DFT results

With transition-state theory on rev-vdW-DF2//r2SCAN+rVV10, we obtain for the reaction O-H* + Si(nPr)Cl3 → O-Si(nPr)Cl2* + HCl (first ligand exchange) on amorphous SiO2 with 4.1 OH per nm² (1.45 nm² cell) (remark: r2SCAN+rVV10 missed its lab check on barriers; a higher saddle may lie on the way; one patch of a glass that a learned potential made) a base-10 logarithm of the per-site rate (s⁻¹, per free site) of barrier crossing from the gas at 1 Torr and 100 °C of -9.0, a base-10 logarithm of the per-site rate (s⁻¹, per free site) of barrier crossing from the gas at 1 Torr and 200 °C of -7.4, a base-10 logarithm of the per-site rate (s⁻¹, per free site) of barrier crossing from the gas at 1 Torr and 300 °C of -6.3, a base-10 logarithm of the per-site rate (s⁻¹, per free site) of barrier crossing from the gas at 1 Torr and 400 °C of -5.6, a log10(k/s⁻¹) from the adsorbed state at 100 °C of -5.2 and a log10(k/s⁻¹) from the adsorbed state at 200 °C of -1.7.

Calculations on gaseous YF3⁺ (doublet, cation of: yttrium trifluoride) with ωB97X-D3(BJ) yield a shortest centre–ligand Y–F bond distance of 1.912 Å, a maximum Y–F distance (central atom to ligand) of 2.103 Å, a minimum F-Y-F angle of 56 degrees and a largest F–Y–F bond angle of 116 degrees.

Calculations on a Zn-for-C substitution in 3C-SiC with DFT-HSE06 (remark: a charge may not be stable) yield a (0/-) level relative to the valence band maximum of 2.21 eV and a (0/-) level's depth below the conduction band minimum of 0.02 eV.

Calculations on an O atom (bonded to 1 In, 1 Ga and 1 Zn; 3.28 Å from the defect) at an O vacancy holding one H (charge -1; as H on metal; the missing O was bonded to 1 In, 2 Ga and 1 Zn; nearest metals Zn at 1.5 Å, Ga at 1.8 Å, Ga at 2.1 Å, Zn at 2.6 Å and In at 3.6 Å) in amorphous mixed oxide of indium, gallium and zinc in the atomic proportions 2:3:1 with DFT-r2SCAN (remark: such values missed their lab check; a learned potential made the glass; metals trap two of the electrons, and in HSE06 such forms are almost never as stable as charge +1) yield a ¹⁷O quadrupole coupling C_Q (eQV_zz/h) of 5.56 MHz and a η (EFG) of 0.39.

With DFT-PBEsol, we obtain for the Σ67 (776)[1-10] symmetric tilt grain boundary in bcc Ta (remark: the same calculation in r2SCAN missed its lab check; may depend on the cell's size) an excess energy of the grain boundary per unit area of 1.488 J/m^2.

With transition-state theory on r2SCAN+rVV10, we obtain for the reaction [CH3S]* + HfCp(NMe2)3 → NMe2* + [CH3S]Hf(C5H5)(NMe2)2 (HfCp(NMe2)3 = (cyclopentadienyl)tris(dimethylamido)hafnium) at a full inhibitor layer of methanethiol (bound by MeSH → CH3S* + ½ H2; 6.3 per nm²) on clean (0001) facet of Ru (lateral cell area 1.57 nm², under 10 Pa of gas) (remark: not checked against measurements; from a constrained structure, not a true saddle; the final products' energy is unknown; with estimated vibrations) a log10 of the site-normalized net reaction rate in s⁻¹ at 150 °C, with competing channels neglected of -34.6, a log10 of the site-normalized net reaction rate in s⁻¹ at 250 °C, with competing channels neglected of -29.3 and a log10 of the site-normalized net reaction rate in s⁻¹ at 350 °C, with competing channels neglected of -25.7.

Calculations on TiH(NH₂)F* on N/Ti-terminated TiN(100) with rev-vdW-DF2 yield an internal Ti-H bond length of the adsorbate of 1.81 Å, an internal Ti-N bond length of the adsorbate of 2.04 Å and a longest intra-adsorbate N-H bond length of 1.03 Å.

With r2SCAN+rVV10, we obtain for a surface O atom (bonded to H and Hf, and to Si of the adsorbate; 2.0 Å below the adsorbate-free surface's top heavy atom; one of 2 alike) beside intact adsorbed SiF4 on amorphous HfO₂ bearing 6.7 OH groups per square nanometer (adsorbed at an areal density of 0.84/nm²) (remark: one small patch, and a learned potential made the glass) an O–H bond length of 0.96 Å, an O–Hf bond length of 2.23 Å and an O–Si bond length to the adsorbate of 1.80 Å.

Calculations on SiGe oxide etching by OH⁻(aq) (cluster Ge(OH)₃-OSi(OH)₃, Ge-O bond broken) (1 M etchant, 3 more waters treated explicitly, associative channel) with ωB97M-V/SMD//B3LYP-D4 (remark: this method missed its lab check) yield a gas-phase electronic term ΔE‡_gas of the Gibbs energy of activation at 25 °C of 20.2 kJ/mol, an implicit solvation contribution to the free energy barrier at 25 °C of 12.1 kJ/mol, a ZPE contribution to ΔG‡ at 25 °C of -1.8 kJ/mol, a thermal enthalpy component of the free energy barrier at 25 °C of -2.1 kJ/mol and an entropic component of the activation free energy (−TΔS, 25 °C) of 3.0 kJ/mol.

With LAK on r2SCAN geometries, we obtain for an O atom (bonded to 1 In, 1 Ga and 1 Zn; 2.87 Å from the defect) at an O vacancy (charge 0; the missing O was bonded to 2 In, 1 Ga and 1 Zn; nearest metals Ga at 1.6 Å, Zn at 1.7 Å, In at 2.5 Å, In at 3.2 Å and Ga at 3.8 Å) in low-density a-InGaZnO₄ model with ρ = 5.24 g·cm⁻³ (remark: such values missed their lab check; a learned potential made the glass) a ¹⁷O quadrupole coupling C_Q (eQV_zz/h) of 4.92 MHz.

With HSE06+rVV10 on r2SCAN+rVV10 geometries, we obtain for Ti on free-standing 1L h-BN with a V_B under +2% biaxial strain (tensile) (remark: the same calculation in r2SCAN+rVV10 missed its lab check) an E_ads at the most favorable site, referenced to the isolated atom, positive for binding of 11.68 eV, a relative energy of the permeation transition state (reference: isolated atom) of -10.72 eV, an energy of the most strongly bound site measured from the adatom state on the pristine sheet of -10.89 eV and an energy of the penetration transition state referenced to the adatom on the pristine sheet of -9.92 eV.

Calculations on Cd-doped zinc-blende ZnO (50% of cations replaced) (fully relaxed, single Zn₂₄Cd₂₄O₄₈ SQS) with HSE06 on r2SCAN+rVV10 geometries (remark: not checked against measurements) yield an energy difference from the wurtzite phase, E − E_wurtzite of 22.1 meV per formula unit.

With harmonic transition-state theory on optB88-vdW//rev-vdW-DF2, we obtain for the reaction H₂O* + Br* → HBr* + OH* on the W(110) surface (remark: the same calculation in rev-vdW-DF2 missed its lab check on barriers) a log10 of the forward rate coefficient in s⁻¹ per surface site at 200 °C, for unit coverages of the reactants of 1.0, a log10 of the forward rate coefficient in s⁻¹ per surface site at 300 °C, for unit coverages of the reactants of 3.1, a log10 of the forward rate coefficient in s⁻¹ per surface site at 400 °C, for unit coverages of the reactants of 4.5 and a 300 °C reverse rate constant per site at unit coverages, log10(k/s⁻¹) of 12.0.

Calculations on the gas-phase reaction [InH2I]2 → 2 InH2I with r2SCAN-D4//PBE0-D3(BJ) (remark: not checked against measurements) yield a heat of dissociation at 298 K of 111.7 kJ/mol.

With optB88-vdW//r2SCAN+rVV10, we obtain for the reaction Hf(NMe2)4 → C8H23HfN4* + H* (by C-H scission; Hf(NMe2)4 = tetrakis(dimethylamido)hafnium) at a full inhibitor layer of butylamine (bound by BuNH2 → C4H10N* + ½ H2; 6.1 per nm²), less one molecule per cell, on bare Cu(111) (1.48 nm² cell) (remark: not checked against measurements) an energy of the transition state with respect to the separated reactants of 1.81 eV and an activation barrier relative to the adsorbed state of 2.67 eV.

Calculations on the Mo interstitial in α-AlF₃ in R-3c, #167 with DD-RSH-CAM (remark: a lower state may be missing; this method missed its lab check on levels) yield a zero-phonon line for electron capture in charge state +3 of 7.81 eV, a reorganisation energy λ for electron capture by a centre of charge +3 of 1.77 eV, an average vibrational quantum for electron capture by a centre of charge +3 of 70 meV, a lower bound to the Huang-Rhys S factor for electron capture at a centre in charge state +3 of 25.2, a classical barrier for electron capture by multiphonon emission at a center of charge +3 of 5.16 eV and an emission peak energy for radiative electron capture in charge state +3 of 6.04 eV.

With r2SCAN-D4//PBE0-D3(BJ), we obtain for the gas-phase reaction Zr(OiPr)4 + HF → ZrF(OiPr)3 + iPrOH (remark: not checked against measurements) a reaction enthalpy at 298 K of -51.2 kJ/mol.

With DFT-PBEsol, we obtain for LaLuO₃ perovskite ((001) film coherently strained by +1% in plane, P21/m, pseudocubic frame with a ≤ b, monodomain at 0 K and fixed strain) (remark: not checked against measurements) a ⟨ε_s⟩ of 32.3, a static ε_r perpendicular to the film surface of 27.2, a static ε_r (E ∥ a) of 31.4, a total (electronic + ionic) dielectric constant along b of 38.2 and an ε_c(0) of 27.2.

With DFT-PBEsol, we obtain for polar orthorhombic (Pca21) HfO2 with Ti on 6.25% of the cation sites ((001) film at -2% biaxial strain, one quasi-random Hf30Ti2O64 cell, uniform polarization reversal with the polar and spacer layers swapping roles) (remark: the same calculation in r2SCAN+rVV10 missed its lab check; real films switch at far lower fields) a forward intrinsic coercive field (maximum-slope estimate from the switching path) of 19.7 MV/cm and an intrinsic coercive field from the maximum slope of the switching path, backward of 19.6 MV/cm.

With DFT-r2SCAN, we obtain for F solute at the Σ9 (221)[1-10] STGB in bcc Mo (at interstitial sites, 1.12 atoms nm⁻² of solute) a minimum F–Mo separation of 2.19 Å, a Q_Bader of solute F of -0.81 e and an extra boundary-normal displacement of the grains compared with the clean boundary (positive = expansion) of 0.10 Å.

With HSE06 on r2SCAN geometries, we obtain for an O atom (neighbours In at 2.09 Å (which has 5 O), In at 2.13 Å (4 O), Zn at 2.17 Å (4 O), In at 2.39 Å (5 O); 1.39 Å from the defect) at an O vacancy (charge +2; the missing O was bonded to 4 In; nearest metals In at 2.1 Å, In at 2.4 Å, In at 2.6 Å, In at 2.6 Å and Zn at 3.4 Å) in amorphous mixed oxide of indium, gallium and zinc in the atomic proportions 10:1:1 (remark: such values missed their lab check; a learned potential made the glass) a ¹⁷O quadrupole coupling C_Q (eQV_zz/h) of 2.71 MHz and a η (EFG) of 0.47.

With r2SCAN+rVV10//rev-vdW-DF2, we obtain for the reaction SiI* + H* → HI* + Si* on Si-terminated TaSi₂(10-12) (remark: not checked against measurements) a ΔE_r (each adsorbed species calculated separately) of 1.57 eV.

Calculations on a Ga atom (bonded to 4 O; 2.57 Å from the defect) at interstitial H (charge -1; as H on metal; nearest metals Ga at 1.7 Å, Ga at 1.8 Å, Ga at 2.6 Å, Ga at 3.2 Å and Ga at 3.4 Å) in a-Ga₂O₃ with DFT-r2SCAN (remark: such values missed their lab check; a learned potential made the glass; usually not the lowest form at this charge) yield a ⁷¹Ga QCC (C_Q) of -16.2 MHz and a η (EFG) of 0.47.

With r2SCAN+rVV10 with PBEsol's Born charges and ε∞, we obtain for Hf-substituted perovskite SrTiO₃ (1 Hf on Ti sites per 4 formula units) ((111) film clamped to the lattice of SrRuO3, space group P1, pseudocubic axes a ≤ b ≤ c, single domain at 0 K and fixed strain) (remark: this method missed its lab check; for one orientation of the dopants; seems to include a switch that may be irreversible; the cell is polar, so this may be a frozen ferroelectric's response; r2SCAN+rVV10 missed a lab check of how strain shifts anatase's soft mode; omits the quantum motion that keeps real SrTiO3 non-polar) a change in out-of-plane polarization from 0 to 1 MV/cm, for the softer sign of the field of 14.65 μC/cm² and a stored energy density U (E = 1 MV/cm, out of plane, softer polarity) of 3.62 J/cm³.